Simulation summary

Within HSE06, BaVSe<sub>3</sub> [P6<sub>3</sub>/mmc] (spins ferromagnetic) is found to have a largest spin moment on one atom of 1.856 μB.
YFe<sub>2</sub>O<sub>4</sub> [C2] was studied in PBE+U, where its largest spin moment on one atom equals 4.230 μB.